Simulation summary

Ag5 Sr1 [F-43m], at p = 1 GPa
functional: LDA
remark: doubtful
density of states within about 0.2 eV of the Fermi level: 0.502 states/eV per atom

Al1 Co2 Si2 [P-3m1], +0.75% equibiaxial strain in (10-10)
functional: r²SCAN
density of states within about 0.2 eV of the Fermi level: 0.285 states/eV per atom
energy relative to the unstrained cell: 1.847 meV/atom
mean in-plane stress, positive in tension: 3.221 GPa

ScRhNiZn [F-43m]
functional: HSE
density of states within about 0.2 eV of the Fermi level: 0.421 states/eV per atom
mean Fermi velocity: 3.849 10⁵ m/s
shear modulus (Hill average): 40.01 GPa
Young's modulus (Hill average): 110.1 GPa
elastic constant C11: 167.5 GPa
elastic constant C12: 137.1 GPa

Pb2 Se2 Te1 Zn1 [P-3m1], keeping the Pb2CdSe2Te lattice
functional: GGA-PBEsol
density of states within about 0.2 eV of the Fermi level: 0.022 states/eV per atom

CoPt3 [Pm-3m], -3% biaxial strain in the (001) plane
functional: r2SCAN+SOC
density of states within about 0.2 eV of the Fermi level: 0.797 states/eV per atom
largest spin moment on one atom: 2.225 μB
largest orbital moment on one atom, in size: 0.051 μB
lab value: unstrained CoPt3 (Cu3Au type, Pm-3m): ordered moment = 1.64 μB (for Co, atomically ordered)

CoZnSn2O6 [R3]
functional: AM05
density of states within about 0.2 eV of the Fermi level: 0.661 states/eV per atom
spin polarisation near the Fermi level: -98.90 %
largest spin moment on one atom: 2.560 μB

Br1 La2 O4 Sm1 [P4/mmm]
functional: r²SCAN
density of states within about 0.2 eV of the Fermi level: 0.614 states/eV per atom
spin polarisation near the Fermi level: 100 %
largest spin moment on one atom: 5.001 μB

CrB-type MnB
functional: LDA
density of states within about 0.2 eV of the Fermi level: 0.529 states/eV per atom
mean Fermi velocity: 2.977 10⁵ m/s
spin polarisation near the Fermi level: 13.20 %
largest spin moment on one atom: 1.804 μB

Al1 W1 [P4/nmm]
functional: LDA
density of states within about 0.2 eV of the Fermi level: 0.465 states/eV per atom
mean Fermi velocity: 4.350 10⁵ m/s

Cu1 N1 Ti2 Zr1 [P4/mmm]
functional: HSEsol+SOC
density of states within about 0.2 eV of the Fermi level: 0.409 states/eV per atom

Pd1 Ti1 Zn2 [F-43m]
functional: GGA-PBEsol
density of states within about 0.2 eV of the Fermi level: 0.492 states/eV per atom
mean Fermi velocity: 3.109 10⁵ m/s
shear modulus (Hill average): 36.49 GPa
Young's modulus (Hill average): 101.1 GPa
elastic constant C11: 156.9 GPa
elastic constant C12: 141.1 GPa

Zr4CN [Cmmm], +2% biaxial strain in the (010) plane
functional: r²SCAN
density of states within about 0.2 eV of the Fermi level: 0.540 states/eV per atom
energy relative to the unstrained cell: 14.47 meV/atom
mean in-plane stress, positive in tension: 6.754 GPa

Nb4GeC2Sb [P-6m2]
functional: GGA-PBEsol
density of states within about 0.2 eV of the Fermi level: 0.518 states/eV per atom
shear modulus (Hill average): 91.16 GPa
Young's modulus (Hill average): 236.7 GPa
elastic constant C11: 289.6 GPa
elastic constant C12: 130.7 GPa
elastic constant C13: 160.3 GPa

ordered W0.375Mo0.625 [P4mm], keeping the Ta3Mo5 lattice
functional: r²SCAN
remark: doubtful
density of states within about 0.2 eV of the Fermi level: 0.474 states/eV per atom

Hf2Ge [I4/mcm], -2% biaxial strain in the (001) plane
functional: MN15-L
density of states within about 0.2 eV of the Fermi level: 0.400 states/eV per atom

Ag1 V3 [Cmmm]
functional: HSE
density of states within about 0.2 eV of the Fermi level: 0.762 states/eV per atom
mean Fermi velocity: 3.831 10⁵ m/s
shear modulus (Hill average): 46.91 GPa
Young's modulus (Hill average): 128.7 GPa
Poisson's ratio (Hill average): 0.372
longitudinal speed of sound in a polycrystal: 5.482 km/s

LaPtIn3 [I4mm], -1% biaxial strain in the (001) plane
functional: HSE
density of states within about 0.2 eV of the Fermi level: 0.412 states/eV per atom
energy relative to the unstrained cell: 0.643 meV/atom
mean in-plane stress, positive in tension: -0.294 GPa

Sc3Cu2Al [P4/mmm], on the lattice of Ti3Cu2Al
functional: LDA
density of states within about 0.2 eV of the Fermi level: 0.911 states/eV per atom

SrSn [Cmcm]
functional: GGA-PBEsol
density of states within about 0.2 eV of the Fermi level: 0.495 states/eV per atom
mean Fermi velocity: 4.094 10⁵ m/s
Drude plasma energy (mean over directions): 2.761 eV
resistivity times mean free path, ρλ (mean over directions): 33.01 10⁻¹⁶ Ω m²

Hf1 P2 V3 [I4mm], -1.5% equibiaxial strain in (110)
functional: HSE
density of states within about 0.2 eV of the Fermi level: 0.462 states/eV per atom
energy relative to the unstrained cell: 10.02 meV/atom
mean in-plane stress, positive in tension: -8.066 GPa

Ag2 Bi1 Cu1 O4 [P1]
functional: r²SCAN
density of states within about 0.2 eV of the Fermi level: 0.430 states/eV per atom

BaMg4Ga2Al [P4/mmm]
functional: vdW-DF3-opt1
density of states within about 0.2 eV of the Fermi level: 0.473 states/eV per atom

C1 La1 Mg1 Ti2 [P4/mmm]
functional: SCAN+rVV10
remark: doubtful: the cells may be in different spin or electronic states, so their differences needn't come from the stated change
density of states within about 0.2 eV of the Fermi level: 1.110 states/eV per atom

ordered Mg1.5Zn0.5Au [Cmmm]
functional: AM05
density of states within about 0.2 eV of the Fermi level: 0.286 states/eV per atom